an isolated pair of neutral O and As atoms, lowest electronic state found, relative to the separate atoms
functional: scalar-relativistic CCSD(T)
remark: not checked against measurements
pair potential V(r) at r = 1 Å: 33.62 eV
pair potential V(r) at r = 1.1 Å: 16.03 eV
pair potential V(r) at r = 1.2 Å: 5.826 eV
pair potential V(r) at r = 1.3 Å: 0.119 eV
pair potential V(r) at r = 1.4 Å: -2.881 eV